Calculated properties

r2SCAN meta-GGA run on Zr4Ti4N5 [P-4m2, tetragonal], Pb on the Ti site (Pb_Ti) (site 1 of 2), 1 of 8 replaced finished: lattice constant c = 9.091 Å, mean distance from the doped site to its 3 nearest neighbours = 2.737 Å, change in volume per atom = 2.641 %
DFT (PBEsol) run on tetragonal BaO2 [I4/mmm, tetragonal], F on the O site (F_O), dopant: F, 10% (remark: doubtful) finished: lattice constant c = 7.037 Å
DFT (PBEsol) run on SnGe3Se8 [P-4, tetragonal], Bi on the Ge site (Bi_Ge) (site 1 of 2), 1 of 6 replaced finished: lattice constant c = 10.17 Å, mean distance from the doped site to its 4 nearest neighbours = 2.747 Å, change in volume per atom = 1.218 %
DFT (PBE) run on PtAuSn4 [R-3m], Bi substituting for Sn (10-fold site), 1 in 16 (remark: doubtful) finished: lattice constant c = 23.42 Å